Simulation summary

[r2SCAN+rVV10] W(110) surface with a 1/2 ML (2×1) oxygen overlayer in threefold sites, Cl atom (in Cl3Ti; bonded to Ti) of the adsorbed product of the step TiCl4 → TiCl3* + Cl*, θ = 0.88 nm⁻² (remark: the product may have lower forms): bond length Cl-Ti = 2.22 Å, height above the adsorbate-free surface's top heavy atom = 3.3 Å